First-principles data

monoclinic InGaZnO4 [P2/m, monoclinic], N_O-V_O associate, no cation disorder, lowest-energy defect geometry at each charge by HSE06 (remark: the pair may not be bound; the supercell may bias an open shell's anisotropy; its two charges lie on unlike sites or axes; not checked against measurements) → thermodynamic transition level ε(+2/+1) relative to the valence band maximum at a hydrostatic volumetric strain of +1.5% 1.214 eV, CTL (+2/+1) referenced to the valence band edge, -2% in-plane biaxial strain on (001) 1.457 eV, CTL (+2/+1) referenced to the valence band edge, +2% in-plane biaxial strain on (001) 0.821 eV, (+2/+1) charge transition level above the VBM at -1% strain under uniaxial stress along [100] 1.172 eV, (+2/+1) charge transition level above the VBM at +1% strain under uniaxial stress along [100] 1.011 eV